DFT results

r2SCAN-D4//ωB97X-D3(BJ) run on gaseous Nb(OMe)3, name: trimethoxoniobium (remark: not checked against measurements) finished: vertical ionization energy = 5.45 eV, adiabatic ionization energy = 5.41 eV, adiabatic electron affinity = 0.21 eV, anion vertical detachment energy = 0.29 eV
HSE06 run on alpha-Al2O3 (R-3c), C on Al's site next to interstitial H, charge -1, spin 1/2, about C1 symmetry, nucleus: O with 1 C at 1.40 Å and 3 Al at 1.83 to 2.20 Å, 1.4 Å from the atom with the most spin (remark: this charge is never the stable one) finished: principal ¹⁷O hyperfine value (smallest in size) = -5.68 MHz, principal ¹⁷O hyperfine value (middle in size) = -8.07 MHz, principal ¹⁷O hyperfine value (largest in size) = -52.7 MHz, core-polarization part of the isotropic ¹⁷O hyperfine coupling = 9.85 MHz